DFT results

Within r2SCAN on r2SCAN+rVV10 geometries, a Si atom (in C3H9Si; bonded to 3 C, and to O of the surface) of reacted SiMe3(OMe) (split into C3H9Si (on O) and CH3O (on Mo)) on p(2×1)-O/Mo(110) (0.5 ML, threefold hollow) (at a coverage of 0.89/nm²) (remark: other products may be lower) is found to have a ground-state QTAIM charge of Si of 2.88 e, a Q_Bader of Si (final state, incl. core-hole charge) of 2.19 e and a screening electrons gained by the adsorbate with the core hole (Bader count, which overstates charge transfer) of 0.43.